Simulation summary

Compound  Case  Theory  Remark  Gibbs free energy barrier at 25 °C (largest rise from the reactants or any preceding minimum) [kJ/mol]
aqueous oxidation of the Si-Si bond of SiH2(NH2)-SiH3 (a cluster model of silicon-rich nitride) by HO2⁻  3 additional explicit water molecules, 1 M etchant, stepwise oxidation, alternative to the lowest pathway found  DLPNO-CCSD(T)/CBS//B3LYP-D4 plus ωB97M-V/SMD solvation  this method missed its lab check  54.1